Simulation summary

[DFT-r2SCAN] PdPtTe3 (R-3m), (0001) surface: OH adsorption energy (r2SCAN) = 1.23 eV, OOH adsorption energy (r2SCAN) = 4.63 eV, adsorption energy of OH relative to that of OOH at the r²SCAN level = -3.398 eV
[DFT-r2SCAN] GaCo4Ti3 (R-3m), (11-20) face: OH adsorption energy (r2SCAN) = -2.02 eV, r²SCAN ΔE_ads(Cl) = -2.50 eV, E_ads(Cl) − E_ads(OH) (r²SCAN) = -0.473 eV
[DFT-r2SCAN] Pd3Se (Cmcm), (111) surface, slab: large: OH adsorption energy (r2SCAN) = 0.46 eV, OOH adsorption energy (r2SCAN) = 3.62 eV, adsorption energy of OH relative to that of OOH at the r²SCAN level = -3.158 eV
[DFT-r2SCAN] AlB2-type TaB2 (P6/mmm), (10-11) surface: OH adsorption energy (r2SCAN) = -0.62 eV, OOH adsorption energy (r2SCAN) = 2.60 eV, adsorption energy of OH relative to that of OOH at the r²SCAN level = -3.216 eV
[DFT-r2SCAN] ZnBePtRh (F-43m), (110) face, slab: large: OH adsorption energy (r2SCAN) = -0.86 eV, OOH adsorption energy (r2SCAN) = 2.71 eV, adsorption energy of OH relative to that of OOH at the r²SCAN level = -3.572 eV
[DFT-r2SCAN] GaTa3Si (Cmmm), (001) face, slab: large: OH adsorption energy (r2SCAN) = -2.281 eV
[DFT-r2SCAN] Cu3Ac2 (Cmcm), (010) face: OH adsorption energy (r2SCAN) = -1.98 eV, r²SCAN ΔE_ads(Cl) = -2.79 eV, E_ads(Cl) − E_ads(OH) (r²SCAN) = -0.815 eV
[DFT-r2SCAN] Pd3Rh2 (R-3m), (0001) face: OH adsorption energy (r2SCAN) = 0.54 eV
[DFT-r2SCAN] θ-CuAl2 (I4/mcm), (110) surface: OH adsorption energy (r2SCAN) = -1.68 eV, OOH adsorption energy (r2SCAN) = 2.75 eV, adsorption energy of OH relative to that of OOH at the r²SCAN level = -4.428 eV
[DFT-r2SCAN] Bi4Au2Ba (P4_2/mnm), (110) face: OH adsorption energy (r2SCAN) = -0.04 eV, OOH adsorption energy (r2SCAN) = 3.11 eV, adsorption energy of OH relative to that of OOH at the r²SCAN level = -3.151 eV
[DFT-r2SCAN] Ti3N (R-3c), (11-23) face: OH adsorption energy (r2SCAN) = -3.34 eV, r²SCAN ΔE_ads(Cl) = -3.43 eV, E_ads(Cl) − E_ads(OH) (r²SCAN) = -0.09 eV
[DFT-r2SCAN] GaCuFe (P4/nmm), (110) face, slab: large: OH adsorption energy (r2SCAN) = -0.55 eV, OOH adsorption energy (r2SCAN) = 2.91 eV, adsorption energy of OH relative to that of OOH at the r²SCAN level = -3.453 eV
[DFT-r2SCAN] Bi4Au2K (P4_2/mnm), (100) face: OH adsorption energy (r2SCAN) = -0.12 eV, OOH adsorption energy (r2SCAN) = 3.29 eV, adsorption energy of OH relative to that of OOH at the r²SCAN level = -3.408 eV
[DFT-r2SCAN] MoMnAs2 (P21/m), (10-1) surface, slab: large: OH adsorption energy (r2SCAN) = -1.366 eV
[DFT-r2SCAN] Lu2H3 (P42/mcm), (111) surface: OH adsorption energy (r2SCAN) = -3.01 eV, OOH adsorption energy (r2SCAN) = 2.18 eV, adsorption energy of OH relative to that of OOH at the r²SCAN level = -5.194 eV
[DFT-r2SCAN] CuTi2Sb3 (P-4m2), (001) face, slab: large: OH adsorption energy (r2SCAN) = -0.37 eV
[DFT-r2SCAN] perovskite RuCaO3, (010) face: OH adsorption energy (r2SCAN) = -0.34 eV, OOH adsorption energy (r2SCAN) = 2.66 eV, adsorption energy of OH relative to that of OOH at the r²SCAN level = -3.003 eV
[DFT-r2SCAN] MoLiN2 (R3m), (0001) face, slab: large: OH adsorption energy (r2SCAN) = -0.61 eV
[DFT-r2SCAN] TiZr2N (R-3m), (0001) face, slab: large: OH adsorption energy (r2SCAN) = -3.03 eV
[DFT-r2SCAN] β1-NiZn (P4/mmm), (101) surface: OH adsorption energy (r2SCAN) = -0.32 eV, r²SCAN ΔE_ads(Cl) = -1.37 eV, E_ads(Cl) − E_ads(OH) (r²SCAN) = -1.048 eV
[DFT-r2SCAN] GaCu2La2 (Immm), (001) face: OH adsorption energy (r2SCAN) = -2.38 eV, r²SCAN ΔE_ads(Cl) = -3.26 eV, E_ads(Cl) − E_ads(OH) (r²SCAN) = -0.875 eV
[DFT-r2SCAN] Pt3O4 (Pm-3n), (100) surface: OH adsorption energy (r2SCAN) = 0.54 eV, OOH adsorption energy (r2SCAN) = 4.04 eV, adsorption energy of OH relative to that of OOH at the r²SCAN level = -3.496 eV